Computed values

AlB2-type TaB₂ (112̄2) (P6/mmm); r2SCAN; work function 4.29 eV [measured: TaB2 (P6/mmm): work function 4.06 eV (extrapolated to 0 K from linear high-temperature dependence)]